{"compound": "trigonal Nb₇Li₇O₈S₆", "space_group": "P3", "method": "DFT (r2SCAN)", "E_f [eV atom⁻¹]": -2.08}
{"compound": "Mn3As2", "space_group": "Pn-3m", "method": "DFT (r2SCAN)", "E_f [eV atom⁻¹]": -0.33}
{"compound": "orthorhombic IrLiSi", "space_group": "Pnma", "method": "DFT (r2SCAN)", "E_f [eV atom⁻¹]": -0.71}
{"compound": "Eu3Al2F12", "space_group": "P-3", "method": "DFT-PBE", "E_f [eV atom⁻¹]": -3.62}
{"compound": "orthorhombic ZrAs", "space_group": "Cmcm", "method": "DFT-PBE", "E_f [eV atom⁻¹]": -0.94}
{"compound": "monoclinic ScMnO₃", "space_group": "P2₁/c", "method": "DFT-PBE", "E_f [eV atom⁻¹]": -2.55}
{"compound": "hexagonal SnTi₆BAs", "space_group": "P6̄", "system": "no spin", "method": "DFT (r2SCAN)", "E_f [eV atom⁻¹]": -0.66}
{"compound": "orthorhombic AuKRbAs", "space_group": "Pmmn", "method": "r²SCAN+rVV10", "E_f [eV atom⁻¹]": -0.59}
{"compound": "monoclinic In₂NaRbTe₄", "space_group": "Pc", "method": "DFT (r2SCAN)", "E_f [eV atom⁻¹]": -0.81}
{"compound": "monoclinic VFeLi₂O₄", "space_group": "Cm", "method": "DFT (r2SCAN)", "E_f [eV atom⁻¹]": -2.23}
{"compound": "Ti2Ni5Pt", "space_group": "Cmcm", "method": "DFT (r2SCAN)", "E_f [eV atom⁻¹]": -0.56}
{"compound": "MgTaRu2", "space_group": "Fm-3m", "method": "DFT-PBE", "E_f [eV atom⁻¹]": -0.33}